Computed values

Crystal, Space group, Case, Theory, Remark, Result
InGa5Te3Se3, Cm, -0.5% biaxial strain in the (001) plane, HSE06+D3(BJ), -, calculated band gap 1.7 eV
PbFBr, Cmcm, started as P21/m, SOGGA11, doubtful: it includes the strain energy of another functional's geometry, formation energy -1.4 eV/atom
Au-In-Ga compound Au2InGa2, "P63/mmc, #194", +1% uniaxial strain along [0001], LAK, -, density of states within about 0.2 eV of the Fermi level 0.296 states/eV per atom
NbVS2Se2, "P-3m1, #164", -, rMS-RPBEl, -, magnetic moment 0.2 μB/atom